Calculated properties

The reaction Si-O + H2S → Si-SH + H-O of one molecule with one Si-O bond in phosphosilicate glass with one P to eight Si (modelled as Si32P4O74) (at one 1.62 Å bond picked as typical, with the attacked Si bonded to 4 O, and the leaving O to 2 Si at an angle of 141° to the bond) was studied in PBE0-D3(BJ) on r²SCAN+rVV10 geometries (remark: barely checked against measurements; the glass is a bond-switching model; other bonds change too; probably about 0.2 eV too low, to judge by coupled cluster on molecules), where its transition state energy E_TS (referenced to the free gas and pristine glass) equals 2.37 eV and its reaction barrier measured from the molecule's most stable state beside the bond equals 1.97 eV.

Within HISS, a vacant Si site near the boundary between Si3N4 and a Si(111) substrate (4.6 Å on the Si side of interface 1, site bonded to 4 Si atoms) (remark: one site in one model; a nearby site is lower; a lower state of another sort isn't counted; the same calculation in HSE06 missed its lab check) is found to have an energy of the +1/0 charge transition level above the valence-band maximum of silicon of 0.31 eV and an energy of the 0/-1 charge transition level above the valence-band maximum of silicon of 0.96 eV.

W(CH3)6* → W(CH3)5* + CH3* on tetragonal WSi2(112) (Si-terminated) with 6.4 Cl/nm² preadsorbed (1.24 nm² surface supercell) was studied in rev-vdW-DF2 (remark: this method missed its lab check on clean surfaces' barriers; the surface itself rearranges; an adsorbed state may be short-lived; only a state on top of the layer, and a chemisorbed one may have been missed; the layer has a lower arrangement that the search missed; the layer rearranges into a higher form than its reference, and a lower one may exist; may include a further rebuilding of the surface; no saddle, as the path falls straight to the products; further bonds break past the saddle), where its activation energy along the proposed path, from the adsorbed reactant equals 0.07 eV.

Within binary-encounter-Bethe (BEB) theory on G0W0 levels//ωB97X-D3(BJ), gaseous TaCl4(hfac) (name: tetrachloro(hexafluoroacetylacetonato)tantalum) (remark: not checked against measurements) is found to have a peak total electron-impact ionisation cross-section of 34.4 Å² and an electron energy at the peak of the ionisation cross section of 88 eV.

Within HSE06 ΔSCF on r²SCAN+rVV10 geometries, an N atom (in C9H17N2Zr; bonded to 2 C and Zr, and to Hf of the surface; one of 2 alike) of the adsorbed product of the step O-H* + ZrCp(NMe2)3 → O-Zr(C5H5)(NMe2)2* + HNMe2 on hydroxyl-covered monoclinic HfO2(-111) with OH densities of 2.3 nm⁻² (terminal) and 2.3 nm⁻² (bridging) (surface coverage 0.76 nm⁻²) (remark: not checked against measurements; the product may have lower forms) is found to have a shift in N 1s binding energy from N bonded to 2 C and Zr in gas-phase ZrCp(NMe2)3 (mean over 3 atoms) of 0.31 eV.

Within DFT-r2SCAN, a Ga atom (bonded to 4 O; 2.56 Å from the defect) at an O vacancy holding one H (charge +1; as H on metal; the missing O was bonded to 1 In and 2 Ga; nearest metals Ga at 1.7 Å, In at 2.0 Å, Ga at 2.6 Å, Ga at 3.3 Å and In at 3.4 Å) in amorphous InGaO_x (In/Ga = 1/2) (remark: not checked against measurements; a learned potential made the glass; without the cell's charged background, about 0.2 eV higher per unit of positive charge; with the core hole its sign may differ) is found to have an initial-state contribution to the Ga 1s binding energy shift from the average over Ga atoms in the defect-free film of 0.88 eV and an initial-state Ga 1s core-level shift (CLS) from the same atom's binding energy in the pristine structure of 0.58 eV.

the reaction Ru(EtCp)2(g) + AlH3(N(CH3)3)(g) → RuAl(s) + 3/2 CH3CCH(g) + 23/4 C2H4(g) + HCN(g) was studied in ωB97M-V with measured sublimation enthalpies and rev-vdW-DF2's formation energy of the solid (remark: this method missed its lab check), where its reaction enthalpy at 298 K equals 5.43 eV.

Within optB86b-vdW on r²SCAN geometries, substitutional indium on the tantalum site in hexagonal TaN (tantalum(III) nitride) [P-62m] (lowest of the nonequivalent sites, elemental-reference or zero-vacancy-energy bounds for the rich limits, equilibrium with other compounds disregarded) (remark: not checked against measurements; may not be converged with the cell's size) is found to have a solution energy of In under Ta-rich conditions, relative to bulk In of 4.00 eV and a solution energy of In under N-rich conditions, relative to bulk In of 1.32 eV.

Within transition-state theory on r²SCAN+rVV10, a single S adatom on the Au(100) surface (remark: this method missed its lab check on barriers) is found to have a surface-diffusion hop rate per path, lowest-barrier direction, 25 °C of 58000 s⁻¹, a surface-diffusion hop rate per path, lowest-barrier direction, 100 °C of 1.9e+06 s⁻¹, a surface-diffusion hop rate per path, lowest-barrier direction, 250 °C of 1e+08 s⁻¹ and a surface-diffusion hop rate per path, lowest-barrier direction, 400 °C of 9e+08 s⁻¹.

Within harmonic transition-state theory on rev-vdW-DF2, the reaction Mo(N(CH3)2)4* → Mo(N(CH3)2)3* + N(CH3)2* on Si-terminated tetragonal MoSi2(112) precovered with 4.8 H per nm² (1.65 nm² cell) (remark: this method missed its lab check on clean surfaces' barriers; the saddle has no imaginary mode on a rigid slab; the surface itself rearranges; any barrier to entering the layer is left out; may be too fast, as any rise to the separated fragments isn't counted) is found to have a common logarithm of the reaction probability per surface collision from the gas phase at 300 °C, layer blocking not included of 0.0.

Within rev-vdW-DF2, Rh(hfac)(CO)2* → Rh(CF3C(O)CC(CF3)O)(CO)2* + H* on Rh(111) at 23.5 B per nm² precoverage (1.57 nm² cell, hfac: hexafluoroacetylacetonate) (remark: this method missed its lab check on clean surfaces' barriers; the surface itself rearranges; the layer has a lower arrangement that the search missed; the barrier may be too high, as the path starts above the reactants' lowest state; the layer rearranges into a higher form than its reference, and a lower one may exist; the search may have missed a lower arrangement of the layer; only an estimate, as no saddle converged) is found to have a forward barrier E_a,fwd, referenced to the adsorbed reactant of 2.02 eV.

Within LDA on r²SCAN+rVV10 geometries, a tetragonal PbZr0.5Ti0.5O3(001) thin film (space group P4mm) with nickel (001) top and bottom electrodes shorted together (16 cation planes thick, ending in (Zr,Ti)O2 below and PbO above, ordered alloy, fcc Ni strained to fit the film, single domain, at the top electrode) (remark: the same calculation in r2SCAN+rVV10 missed its lab check; an interface reacted; carriers spilled into the film in r2SCAN+rVV10, so barriers and fields reflect a pinned band edge, not the interface; includes any change in the interface's bonding) is found to have an n-type Schottky barrier for P away from the electrode relative to P toward it of 0.12 eV.

Within rev-vdW-DF2//r²SCAN+rVV10, the etch step (*CH2)2(*O)SiF + HF(g) + NH3(g) → (*CH2)(*O)SiF2 + *CH3 + NH3(g) (HF breaking the Si-C back bond, with NH3 as the proton's relay; CH2 in place of two of the site's O neighbours) on hydroxylated (101) surface of α-cristobalite SiO2 with 4.9 single silanol groups nm⁻² (surface unit cell of 1.63 nm²) (remark: not checked against measurements) is found to have a net reaction energy including product desorption, relative to the separated reactants of -0.81 eV, a reaction energy from the separated reactants to the adsorbed products, before desorption of -0.99 eV and a reaction energy of the product desorption step of 0.17 eV.

Within HSE06 on r²SCAN geometries, an O atom (bonded to 1 In, 1 Ga and 2 Zn at 1.96 to 2.18 Å) in amorphous In-Ga-Zn oxide (In:Ga:Zn = 2:1:2) (defect-free, quenched sample 5) (remark: such values missed their lab check; a learned potential made the glass) is found to have a ¹⁷O quadrupolar coupling constant C_Q of -2.15 MHz.

polar orthorhombic (Pca21) Hf0.5Zr0.5O2 with Sc on 12.5% of the cation sites and W on 6.25% of the cation sites (stress-free, one quasi-random Hf13Zr13Sc4W2O64 cell, single domain, axis 1 the long one and 3 along the polarization as counted from fluorite) was studied in DFT-PBEsol (remark: not checked against measurements), where its piezoelectric coefficient e33 equals -1.65 C m⁻², its piezoelectric coefficient e31 equals -2.20 C m⁻², its piezoelectric coefficient e32 equals -1.80 C m⁻², its piezoelectric coefficient e15 equals -0.40 C m⁻² and its piezoelectric coefficient e24 equals 0.65 C m⁻².

the reaction Si2H6* → 2 SiH3* on Si-terminated NbSi2(10-12) precovered with 5.2 I per nm² (1.53 nm² surface supercell) was studied in RPBE//rev-vdW-DF2 (remark: the surface itself rearranges; an adsorbed state may be short-lived; the layer rearranges into a higher form than its reference, and a lower one may exist; no saddle, and the path may rise further; the reactant is unbound in this method, so this means little), where its activation energy along the proposed path, from the adsorbed reactant equals 1.92 eV.

Within transition-state theory on PBEsol, a single Sn adatom at an A step (with a square microfacet) of Pt(111) (remark: the same calculation in r2SCAN+rVV10 missed its lab check on barriers; the prefactor is assumed, and may be tenfold off) is found to have a k_ex,down per path (T = 25 °C) of 33 s⁻¹, a k_ex,down per path (T = 100 °C) of 4700 s⁻¹, a k_ex,down per path (T = 250 °C) of 1.3e+06 s⁻¹ and a k_ex,down per path (T = 400 °C) of 3.1e+07 s⁻¹.

A Zn atom (bonded to 4 O; 2.37 Å from the defect) at an O vacancy (charge 0; the missing O was bonded to 1 Ga and 3 Zn; nearest metals Ga at 1.4 Å, Zn at 2.0 Å, Zn at 2.4 Å, Zn at 2.5 Å and Ga at 3.4 Å) in amorphous GaZnO_x (Ga/Zn = 1/2) was studied in DFT-r2SCAN (remark: not checked against measurements; a learned potential made the glass; includes a lasting rearrangement of the glass; with the core hole its sign may differ), where its initial-state contribution to the Zn 1s binding energy shift from the average over Zn atoms in the defect-free film equals -0.21 eV and its initial-state Zn 1s core-level shift (CLS) from the same atom's binding energy in the pristine structure equals -0.92 eV.

ReF6 + SiCl4 → ReClF5 + SiCl3F (gas-phase ligand exchange) was studied in ωB97X-D3(BJ), where its d(Re-F) for the reacting bond of reactant 1 equals 1.82 angstrom, its Mayer bond order of the reacting Re-F bond in the first reactant equals 1.07, its Hirshfeld charge q_Re in reactant 1 equals 0.92 e, its d(Si–Cl) of the reacting bond in the second reactant equals 2.02 angstrom, its BO_Mayer(Si–Cl) of the reacting bond in reactant 2 equals 1.25 and its Hirshfeld charge on Si in the second reactant equals 0.34 e.

Within DD-PBE0 on HSE06 geometries, Ca on Al's site next to Sc on Al's site in wurtzite AlN [P63mc] (charge +1, spin 1, about Cs symmetry) is found to have a N↑ − N↓ summed over all Al atoms of -0.01 electrons, a N↑ − N↓ summed over all Ca atoms of 0.10 electrons, a N↑ − N↓ summed over all N atoms of 1.91 electrons and a N↑ − N↓ summed over all Sc atoms of 0.00 electrons.

The recoil ejection of Ru from the surface of initially clean Ru(0001) with 1.3 O atoms added per nm² (Ru given 9.393 eV along the outward surface normal, 9 Ru-Ru and 1 Ru-O bonds to the rest of the surface, Δz = 1.09 Å below the highest atom, 0.76 nm² cell, 0 K, single run) was studied in r²SCAN molecular dynamics, where its peak retarding force on the recoiling ruthenium atom equals 3.75 eV/Å, its vertical rise Δz of Ru at maximum force equals 0.48 angstrom, its polar ejection angle θ as the Ru clears the surface equals 23 °, its parallel kinetic energy E_∥ of Ru on clearing the surface equals 0.11 eV, its E_k(slab) when the Ru gets clear of the surface equals 0.36 eV and its largest substrate-atom displacement u_max at the instant the emitted Ru gets clear equals 0.42 angstrom.

Within r²SCAN+rVV10, the band of the O-H stretch of OH bonded to Ga (the lower in wavenumber of 2 such; one mode per cell) at the reacting site after the step O-H* + SiMe3(NMe2) → O-SiMe3* + HNMe2 on GaAs(110) with OH and H coadsorbed one per site on all first-layer Ga and As atoms respectively (1.4 nm² supercell) (remark: the product may have lower forms) is found to have a harmonic frequency of 3727 cm-1, an anharmonic frequency (Morse estimate) of 3535 cm-1 and a harmonic wavenumber ν̃ of the deuterated analogue (D instead of H) of 2714 cm-1.

Within r²SCAN + T-matrix and Boltzmann transport, chromium at an interstitial site in zinc-blende GeSi (ordered structure, charge state +1, 5 unpaired electrons, free-carrier scattering neglected) (remark: this method missed its lab check on dopants that give free carriers; leaves out scattering by the defect's spin or reorientation; the real, disordered material conducts heat much less well) is found to have a defect density required to reduce the lattice thermal conductivity by 10% at 300 K of 5.6e+18 cm^-3 and a defect density required to reduce the lattice thermal conductivity by 50% at 300 K of 8.6e+19 cm^-3.

Substitutional bismuth on the aluminum site in corundum (aluminium oxide) (charge +1, spin 1/2, about C3 symmetry, nucleus: Al with 6 O at 1.84 to 2.01 Å, 2.93 Å from the atom with the most spin) was studied in r²SCAN on HSE06 geometries, where its ²⁷Al C_Q equals 3.79 MHz and its local spin population from Voronoi analysis equals -0.001 electrons.

monoclinic Hf0.5Zr0.5O2 (P21/c) with uncompensated O vacancies on 1.56% of O sites (lattice-matched to the polar phase's (001) plane under +2% biaxial strain, own minimum-energy orientation, cation disorder from a single Hf16Zr16O63 SQS) was studied in r²SCAN+rVV10, where its mean bond distance of Zr to its bonded neighbours equals 2.135 angstrom.

Ni on Ta's site in amorphous Ni50Ta50 (mean over sites) was studied in DFT-r2SCAN (remark: this method missed its lab check; a learned potential made the glass; only 2 sites gave a value; sites were chosen for an easy hop of the host's atom), where its ΔQ relative to Ta self-diffusion (ΔE_m − E_b, vacancy mechanism, E_b > 0 for attraction) equals 0.93 eV.

A freestanding 1.61 nm (10-10) film of hexagonal TaSi2 (tantalum disilicide) [P6_222] (23 atomic layers, symmetric Si termination, as-cut d_12 = 0.66 Å to the subsurface Si layer, T = 300 K, I ∥ [0001]) was studied in DFT-r2SCAN (remark: not checked against measurements), where its ballistic conductance per unit width G/W equals 5.77 G₀/nm, its ballistic conductance per unit cross-sectional area equals 0.277 ×10¹⁵ S/m², its ballistic conductance per unit area normalised by its bulk value equals 0.832 and its conductivity normalised by its bulk value at the same constant τ equals 0.276.

Within HISS, an extra oxygen atom in an interstitial position near the (001) Si/SiO2 boundary (atomistic model 2) (0.0 Å into the Si from interface 1, bonded to 2 Si at charge 0) (remark: one site in one model; shallow levels aren't counted; the defect moves or rebonds away from this site) is found to have a charge state stable for all Fermi levels in the Si band gap of 0.00 e.

A Ga atom (neighbours O at 1.80, 1.80 and 1.83 Å; H at 1.69 Å; nearest metal Ga at 3.04 Å; 1.69 Å from the defect) at an O vacancy holding two H (charge +2; as one H on metal and a hydroxyl; the missing O was bonded to 2 Ga and 1 Zn; nearest metals Ga at 1.8 Å, Ga at 1.9 Å, Zn at 2.6 Å, Zn at 3.2 Å and Ga at 3.4 Å) in a-In–Ga–Zn–O with cation ratio In:Ga:Zn = 1:3:6 was studied in DFT-r2SCAN (remark: such values missed their lab check; a learned potential made the glass), where its ⁷¹Ga quadrupolar coupling constant C_Q equals 16.8 MHz and its asymmetry η_Q of the quadrupole coupling tensor equals 0.32.

Within RPBE//r²SCAN+rVV10, the reaction O-Ti(NMe2)3* + H2O → O-Ti(NMe2)2(OH)* + HNMe2 (co-reactant's ligand exchange; following O-H* + Ti(NMe2)4 → O-Ti(NMe2)3* + HNMe2; the grafted Ti is bonded to two O and one OH of the surface) on hydroxylated monoclinic ZrO2(001), with 7.5 bridging OH per nm² (1.07 nm² surface cell) (remark: not checked against measurements) is found to have a pre-reaction adsorption energy (negative = energetically favorable) of -0.20 eV, an energy of the separated products relative to the separated reactants of -1.17 eV, an E_rxn at the preferred site among those considered (non-interacting reactants to non-interacting products) of -1.76 eV, a reaction energy from isolated reactants to adsorbed products (before desorption) of -1.11 eV and an energy cost of releasing the product molecule from the surface into the gas phase of -0.07 eV.

The reaction CoCl2(NH3)* + NH3(g) → CoCl2(NH3)2* at a top Co atom (originally bonded to 5 O) on bare CoO(100) (1.42 nm² cell) was studied in RPBE//r²SCAN+rVV10 (remark: not checked against measurements), where its ligand-uptake reaction energy equals -0.10 eV.

Within HSE06 ΔSCF, a Ge atom (bonded to 1 Si at 2.41 Å and 2 Ge at 2.46 to 2.53 Å; 2.0 Å from the defect's centre; 4.8 Å into the Si0.5Ge0.5 from the interface) at a Ge vacancy (charge -1; spin moment 1 μB; 3.5 Å into the Si0.5Ge0.5 from the interface) in a stack of Si0.5Ge0.5 biaxially strained to match the underlying Si(001) substrate (remark: atoms' shifts narrowly missed their lab check; one small model of the interface; the mean of any spin-split line) is found to have a Ge 2p XPS chemical shift relative to the average binding energy inside defect-free Si0.5Ge0.5 of -0.75 eV.